DFT results

Q: What does PBE+D3 give for β-magnesium arsenide (P-3m1, #164) (remark: without LO-TO splitting)?
A: The ω_max(Γ) is 289 cm^-1.

Q: What does GGA-PBEsol give for a freestanding sheet of MoReS4 (uniaxially strained by -0.5% along a shortest lattice vector) (remark: without LO-TO splitting)?
A: The ω_max(Γ) is 415 cm^-1.